TiB (space group Pnma, #62), neutral H at an interstitial site, 32 atoms per supercell by r2SCAN → density of states within about 0.4 eV of the Fermi level 0.454 states/eV per atom
RhPt(101) surface (space group P4/mmm, #123), 6.8-Å-thick slab by r2SCAN+SOC → density of states within about 0.2 eV of the Fermi level 1.870 states/eV per atom
zinc-blende CdSe (space group F-43m), (110) surface, 6.4 Å film by PBEsol → mean distance to the nearest neighbour 2.585 Å, distance between the film's outermost nuclei 4.633 Å, shortest distance between two atoms 2.568 Å
Ga2Al3P5 (space group Cm, #8), neutral P monovacancy (site 4 of 5), 30 atoms per supercell by r2SCAN → mean outward shift of the defect site's first shell of neighbours -0.173 Å, largest shift of a host atom 0.245 Å
BIn3Sb2As2 (space group Amm2, #38) by r2SCAN → density of states within about 0.4 eV of the Fermi level 0.100 states/eV per atom
HfZr (space group P-6m2, #187) by PBEsol → density of states within about 0.2 eV of the Fermi level 0.925 states/eV per atom, mean Fermi velocity 3.054 10⁵ m/s
Ti2NbTa2C5 (space group Cm, #8), neutral Ti monovacancy (site 2 of 2), 30 atoms per supercell by r2SCAN → density of states within about 0.4 eV of the Fermi level 0.244 states/eV per atom
NiCuAl3 (space group P3m1, #156) by PBE (remark: doubtful: it includes the strain energy of another functional's geometry) → energy of formation -0.42 eV/atom
AlGaO3(11-20) surface (space group R3c, #161), 9.7-Å-thick slab by HSE06@PBE → electron affinity 4.24 eV
TaSe2, 2D sheet by rSCAN (remark: doubtful) → density of states within about 0.4 eV of the Fermi level 0.624 states/eV per atom
Pt2Si (space group I4/mmm, #139), neutral Pt self-interstitial, 24 atoms per supercell by PBEsol → density of states within about 0.4 eV of the Fermi level 0.265 states/eV per atom
MoSeTe (space group P-6m2), P substituting for Se, 1 in 8 by rev-vdW-DF2 → lattice constant a 3.418 Å, lattice constant c 13.29 Å, mean distance from the doped site to its 3 nearest neighbours 2.439 Å, change in volume per atom -1.679 %
CsRbPtI6 (space group F-43m) by PBEsol → volume 39.2 Å³/atom
LiSbTe2(100) surface (space group P-421m, #113), 7.3-Å-thick slab by r2SCAN → computed smallest direct gap 1.186 eV
CdHgSSe(11-20) surface (space group P3m1, #156), 6.4-Å-thick slab by r2SCAN → computed band gap 1.87 eV
beta-InGaO3 by PBEsol → computed smallest direct gap 1.643 eV; vs lab value: band gap = 3.3 eV (β-Ga2O3 type, approximate)
In3GaSb4 (space group P-43m, #215) by PBE → energy of mixing from InSb and GaSb in the F-43m structure 10.35 meV/atom
In3Al5P8 (space group Cm, #8) by PBEsol → lattice constant a 26.03 Å, lattice constant b 3.974 Å, lattice constant c 6.876 Å
Ti2Sn (space group P63/mmc), In substituting for Sn, 8.33% In by PBEsol (remark: doubtful: the average over energy may be far from the value at the Fermi level itself, and can even change the other way) → density of states within about 0.4 eV of the Fermi level 0.911 states/eV per atom
CoPdNi (space group P3m1) by r2SCAN → net moment 0.99 μB/atom
PbBr2, 2D sheet by HSE06@PBE → computed band gap 3.54 eV
IrCoGeSi(100) surface (space group P21, #4), 9.4-Å-thick slab by PET-OMAD-S (machine-learned potential) → surface energy 1.37 J/m2
Hf4Zr2TiIrSi8 (space group Pm, #6) by r2SCAN+SOC → computed band gap 0.00 eV
YMnAs2(100) surface (space group P4/nmm, #129), 7.7-Å-thick slab by RPBE → work function 3.45 eV